DFT results

With DFT (r2SCAN), we obtain for Ba3In2Si3 (space group Cmcm) a second-order elastic constant C$_{44}$ of 22.4 GPa, a second-order elastic constant C$_{55}$ of 30.0 GPa and a second-order elastic constant C$_{66}$ of 18.6 GPa.